Calculated properties

crystal	symmetry	system	method	calculated E<sub>gap</sub> [eV]
orthorhombic Hf<sub>2</sub>TaNbGe<sub>2</sub>	#71	(001)-oriented surface, t<sub>film</sub> = 14.7 Å	DFT-HSE06	0.00
tetragonal Cs<sub>2</sub>IrBr<sub>5</sub>	#123	-	DFT-PBEsol	0.00
tetragonal CoPt<sub>2</sub>	#139	(100)-oriented surface, t<sub>film</sub> = 6.7 Å	HISS	0.00
CsCl-type BeCu	-	(110)-oriented surface, t<sub>film</sub> = 20.7 Å	r2SCAN+D4	0.00